First-principles data

Within r²SCAN+SOC, In2Al4As4BiP [P3m1] is found to have a density of states within about 0.4 eV of the Fermi energy of 0.129 states/eV per atom.
Within DFT (PBEsol), Br3CsTl [Fm-3m] (constrained to the CsTlCl3 lattice) (remark: doubtful) is found to have a density of states within about 0.4 eV of the Fermi energy of 0.178 states/eV per atom.
ordered VW0.5Mo0.5S4 [P-6m2] (biaxial ε∥ = -1%, (0001) plane) was studied in PBE+D3(BJ), where its density of states within about 0.4 eV of the Fermi energy equals 0.306 states/eV per atom, its spin polarisation in the vicinity of the Fermi level equals -16.15 %, its maximum spin magnetic moment on a single atom equals 0.658 μ_B, its strain energy per atom equals 3.008 meV atom⁻¹ and its mean in-plane normal stress in the tension-positive convention equals -2.682 GPa.
Cu2S3Sn [Cm] (under uniaxial strain of +2% in the [100] direction, other dimensions fixed) was studied in DFT-LDA, where its density of states within about 0.4 eV of the Fermi energy equals 0.376 states/eV per atom.
Within DFT (PBEsol), TiRhCu2Al8 [P422] is found to have a density of states within about 0.4 eV of the Fermi energy of 0.480 states/eV per atom.
Within DFT (PBE), Al3CNi9 [P4/mmm] (biaxial ε∥ = +2.4%, (001) plane) (remark: doubtful: the average over energy may be far from the value at the Fermi level itself, and can even change the other way) is found to have a density of states within about 0.4 eV of the Fermi energy of 0.647 states/eV per atom.
Within DFT (PBEsol), InLa2Ru6Si3 [Pmm2] (ε_[001] = +1.5%, uniaxial) is found to have a density of states within about 0.4 eV of the Fermi energy of 0.814 states/eV per atom and a σ (uniaxial, tension positive) of 1.248 GPa.
C5NTi6 [C2/m] was studied in optB88-vdW, where its density of states within about 0.4 eV of the Fermi energy equals 0.195 states/eV per atom.
Cd3S2Te [C2/m] (shear strain of +2.25% between the [010] and [100] directions) was studied in DFT (PBEsol), where its density of states within about 0.4 eV of the Fermi energy equals 0.151 states/eV per atom, its strain energy per atom equals 0.968 meV atom⁻¹ and its shear component of the stress tensor equals 0.617 GPa.
CGeSi2 [P3m1] (shear strain of +4.5% between the [11-20] and [1-100] directions) was studied in DFT (PBEsol), where its density of states within about 0.4 eV of the Fermi energy equals 0.187 states/eV per atom.
Ge2TaTi [Immm] was studied in SCAN, where its density of states within about 0.4 eV of the Fermi energy equals 0.437 states/eV per atom.
Within rev-vdW-DF2, C5GeSi6 [P3m1] is found to have a density of states within about 0.4 eV of the Fermi energy of 0.142 states/eV per atom.
Within DFT (PBE), perovskite KCoF3 [Pm-3m] (remark: doubtful) is found to have a density of states within about 0.4 eV of the Fermi energy of 0.770 states/eV per atom.
Within DFT (PBE), CoRh [R-3m] (remark: not the ground state) is found to have a density of states within about 0.4 eV of the Fermi energy of 1.415 states/eV per atom, a spin polarisation in the vicinity of the Fermi level of -14.76 % and a maximum spin magnetic moment on a single atom of 1.639 μ_B.
HfNb5N6 [P-6m2] (+1.2% uniaxial strain along [11-20]) was studied in optB86b-vdW, where its density of states within about 0.4 eV of the Fermi energy equals 0.248 states/eV per atom.
Cu2O4Si [I4_1/amd] (biaxial ε∥ = +1.6%, (001) plane) was studied in DFT-LDA, where its density of states within about 0.4 eV of the Fermi energy equals 0.594 states/eV per atom and its maximum spin magnetic moment on a single atom equals 0.000 μ_B.